With HSE06+D3, we obtain for Fe3O12Si4 (P-1) a bulk modulus K at the HSE06 level of 86 GPa, a modulus of rigidity from HSE06 of 36 GPa and a HSE06 Young's modulus of 94 GPa.
With HSE06, we obtain for γ-CMo (P-6m2) a bulk modulus K at the HSE06 level of 392 GPa, a modulus of rigidity from HSE06 of 276 GPa and a HSE06 Young's modulus of 670 GPa.